{"compound": "TiNiSi-type LaPtSn(010) slab", "method": "r²SCAN+rVV10", "electron work function [eV]": 3.7}
{"compound": "Ac1 As2 Cs3 O7", "space_group": "P3m1", "method": "r²SCAN", "ΔEf [eV/atom]": -2.2}
{"compound": "CrB-type scandium monosilicide", "experiment": "band gap = 0 eV (metallic, no gap)", "method": "r²SCAN", "calculated band-gap energy [eV]": 0.0}
{"compound": "Er1 Ni2 Sn2", "space_group": "P2_1/m", "method": "r²SCAN", "ΔEf [eV/atom]": -0.5}
{"compound": "Ir3 Ni1", "space_group": "Pm-3m", "method": "r²SCAN", "ρ [g/cc]": 19.48, "energy above the convex hull of competing phases [meV/atom]": 80, "energy of cohesion [eV/atom]": 6.44, "N(EF) [per eV per atom]": 0.90}
{"compound": "Ba1 Cd1 Pt1", "space_group": "P4/nmm", "method": "r²SCAN", "volume per atom [Å^3/atom]": 27}
{"compound": "Br5 In1 S1 Ti1", "space_group": "P2/m", "system": "start: r²SCAN", "method": "G0W0 from r²SCAN", "lowest direct Eg^QP (G0W0 from r2SCAN) [eV]": 3.28, "energy of the minimum direct gap above Eg in r²SCAN-based G₀W₀ [eV]": 0.06}
{"compound": "I2 O1 Zr1", "space_group": "R3m", "method": "r²SCAN+rVV10", "ΔEf [eV/atom]": -1.9}
{"compound": "Cu2O:Li (N_Li = 10^20.5 cm⁻³, T_growth = 1100 °C, anion share = 0.55)", "method": "Our DFT code (r²SCAN)", "base-10 logarithm of the compensating charge per cubic centimeter": 17.31}
{"compound": "Rb3W2Co4As6", "space_group": "I4/mmm", "system": "no spin", "method": "r²SCAN", "ρ [g/cc]": 6.82, "energy of cohesion [eV/atom]": 3.94, "N(EF) [per eV per atom]": 0.25}
{"compound": "GaAs:Zn (N_Zn = 10^19.12 cm⁻³, T_growth = 1000 °C, anion share = 0.45)", "method": "HSE (33% exact exchange) defect and phase energies in mass action", "remark": "in holes, at the solubility limit", "log10 of the doping limit in cm⁻³": 20.19}
{"compound": "Gd1 O6 Rh1 Sr3", "space_group": "R-3c", "method": "r²SCAN", "elongation of the Wulff polyhedron": 1.85, "flatness of the equilibrium crystal shape": 1, "fraction of the Wulff shape covered by the predominant {hkl} family [%]": 50, "Wulff-averaged surface energy [J m⁻²]": 1.14, "energy of formation of a 5 nm nanocrystal [eV/atom]": -2.642}
{"compound": "Ca1 P2 Rh2(102) slab", "space_group": "I4/mmm", "method": "r²SCAN", "surface energy per unit area [J m⁻²]": 0.9}
{"compound": "Bi1 Th1(211) slab", "space_group": "Pm-3m", "method": "GGA-PBE", "electron work function [eV]": 3.6}
{"compound": "Bi2 Ca2 O1 Ra2", "space_group": "I4/mmm", "method": "HSE", "calculated band-gap energy [eV]": 0.9}
{"compound": "Na1 Te2 Y1", "space_group": "R-3m", "method": "r²SCAN+rVV10", "ρ [g/cc]": 4.89, "energy above the convex hull of competing phases [meV/atom]": -110, "energy of cohesion [eV/atom]": 4.20}
{"compound": "O1 Pa1 Se1", "space_group": "P4/nmm", "method": "r²SCAN", "highest magnetic moment on any atom [μ_B]": 0.74, "saturation magnetization [T]": 0.20, "magnitude of the spin polarisation of the Fermi-level density of states [%]": 80, "ferromagnetic stabilization energy relative to the lowest competing magnetic order [meV per magnetic atom]": 5}
{"compound": "Ge1 O3 Sn1", "space_group": "R-3", "method": "vdW-DF-cx", "volume per atom [Å^3/atom]": 15}
{"compound": "Ga1 N3 Sr3", "space_group": "P6_3/m", "method": "HSE", "calculated band-gap energy [eV]": 1.4}
{"compound": "In4 K1 Ni1(010) slab", "space_group": "Cmcm", "system": "spin-restricted", "method": "r²SCAN", "electron work function [eV]": 3.7}
{"compound": "Sm2NiSb4", "space_group": "P-4m2", "method": "r²SCAN", "volume per atom [Å^3/atom]": 26}
{"compound": "sample of ZnTe grown at 700 °C (anion share 0.5) with 10^17.5 P and 10^17.5 S dopant atoms per cubic centimeter", "method": "VASP (PBEsol)", "log10 of the free hole concentration p in cm⁻³": 18.02, "EA − EV [eV]": 0.0447, "dopant supersaturation [eV]": -0.542}
{"compound": "Ga4 Th3", "space_group": "Immm", "method": "GGA-PBE", "ΔEf [eV/atom]": -0.6}
{"compound": "La4Sn3Sb8", "space_group": "C2/m", "method": "r²SCAN+rVV10", "total magnetic moment per atom [μ_B/atom]": 0.0}